| formula | space group | system | theory | remark | result |
|---|---|---|---|---|---|
| MgZn2Te3 | Cc | (010) surface, 19.8 Å film | optPBE-vdW | doubtful: it includes the strain energy of another functional's geometry | E_surf 0.41 J/m2 |
| Zr8N3O2 | C2/m, monoclinic | - | r2SCAN | - | cell length a 10.49 Å; lattice parameter b 6.533 Å; length of lattice vector c 5.625 Å |
| Co2GaAl | Fm-3m | (110) surface, 8.0 Å film | r2SCAN | doubtful: it includes the strain energy of another functional's geometry | E_surf 2.07 J/m2 |
| (11-20) B4PAs2Sb surface | R3m, rhombohedral | film thickness 3.4 Å | HISS+SOC | - | CBM depth below vacuum 3.83 eV |
| YLuCu4O8 | I-4, tetragonal | - | BEEF-vdW | - | density of electronic states g(E) within roughly 0.4 eV on either side of the Fermi level 0.361 states/eV per atom; degree of spin polarisation around EF 35.60 %; largest atomic spin magnetic moment 0.255 μB |
| Ru3CoNi2Al6 | I4/mmm, tetragonal | neutral aluminum antisite on the ruthenium site (Al_Ru) (site 2 of 2), supercell of 24 atoms | LDA | - | density of electronic states g(E) within roughly 0.4 eV on either side of the Fermi level 0.373 states/eV per atom |
| Ca3Al3Si2SbO14 | P321, trigonal | - | HSE12 | - | computed largest energy gap near the Fermi level 6.576 eV; computed E_LUMO − E_HOMO 6.576 eV |
| (001) CaLa2Zn surface | Immm, orthorhombic | film thickness 18.4 Å | PET-OMAD-S (machine-learned potential) | - | E_surf 1.12 J/m2 |
| ZrNbW4 | F-43m, cubic | neutral niobium antisite on the tungsten site (Nb_W), relative to the pure elements, supercell of 24 atoms | PET-OMAD-S (machine-learned potential) | - | E_form 0.30 eV |
| (100) Na4GaI5 surface | C2/m, monoclinic | film thickness 13.1 Å | SCAN | - | CBM depth below vacuum 1.96 eV |
| HfTi4N | P-1, triclinic | iron atom occupying a titanium lattice site (Fe_Ti) (14-fold site), 1-in-24 replacement | PBEsol | - | density of electronic states g(E) within roughly 0.4 eV on either side of the Fermi level 0.979 states/eV per atom; degree of spin polarisation around EF -0.08 % |
| NaPrO2 | I41/amd | (001) surface, 5.4 Å film | r²SCAN+SOC | doubtful: it includes the strain energy of another functional's geometry | E_surf 0.45 J/m2 |
| Zr4GaC3 | P63/mmc, hexagonal | - | HSE06 | - | density of electronic states g(E) within roughly 0.4 eV on either side of the Fermi level 0.179 states/eV per atom |
| (001) FeAl surface | Imma, orthorhombic | film thickness 8.2 Å | HSE06 | doubtful: the cells may be in different spin or electronic states, so their differences needn't come from the stated change | E_vac − EF 4.35 eV |
| (010) NbRu3Ni2Al4 surface | Amm2, orthorhombic | film thickness 6.3 Å | HISS | - | density of electronic states g(E) within roughly 0.2 eV on either side of the Fermi level 0.442 states/eV per atom |
| CsH5P2O8 | P-1, triclinic | neutral oxygen monovacancy (V_O) (site 8 of 8), relative to the pure elements, supercell of 32 atoms | r2SCAN | - | E_form 3.22 eV |
| HfCrS2Te2 | P2/m, monoclinic | two-dimensional structure, 2L | HSE06 | - | magnetic moment per atom 0.43 μ_B/atom |
| Ba5TaN4F2 | Cm | P substituting for N (4-fold site), 1 in 12 | r2SCAN | - | substitution energy E_sub 0.20 eV |
| (100) ordered MgSn0.5Si0.5As2 surface | I-4, tetragonal | film thickness 6.0 Å | r2SCAN | - | ionisation energy 5.20 eV |
| Pd6Sb2P | P31m, trigonal | neutral palladium monovacancy (V_Pd) (11-fold site), supercell of 27 atoms | AM05 | - | density of electronic states g(E) within roughly 0.4 eV on either side of the Fermi level 0.497 states/eV per atom |
| (100) KCd2F5 surface | Immm, orthorhombic | film thickness 5.2 Å | r2SCAN | - | E_surf 0.66 J/m2 |
| CaPdZn11 | P-1, triclinic | neutral zinc monovacancy (V_Zn) (site 4 of 7), supercell of 26 atoms | r2SCAN | - | density of electronic states g(E) within roughly 0.4 eV on either side of the Fermi level 0.324 states/eV per atom |
| Al2TiO5 | Cmc21, orthorhombic | silicon atom occupying an aluminum lattice site (Si_Al) (site 1 of 2), 1-in-12 replacement | r²SCAN+D3(BJ)-ATM | - | substitution energy E_sub 2.12 eV |
| TiTaPt2Al4 | Pmm2 | neutral C interstitial, 32-atom cell | GAM | - | density of electronic states g(E) within roughly 0.4 eV on either side of the Fermi level 0.615 states/eV per atom |